Task: estimate the DFT-PBEsol result for Si (space group P63/mmc) (hexagonal-diamond structure, in shear on (0001) along [2-1-10], other stresses relaxed).
Answer: τ_true at shear strain γ = 1.4% 0.66 GPa, τ_true at shear strain γ = 3.5% 1.65 GPa, τ_true at shear strain γ = 7% 3.28 GPa, τ_true at shear strain γ = 10.5% 4.80 GPa, τ_true at shear strain γ = 14% 6.15 GPa and τ_true at shear strain γ = 17.5% 7.09 GPa